Computed values

At the PBEsol level, Na2Ag3F4Br [Cm, #8] (remark: doubtful: the cell and its end members may not have kept one structure) shows an energy of mixing from Ag5F4Br and Na5F4Br in the I4/m structure of 1.801 meV/atom.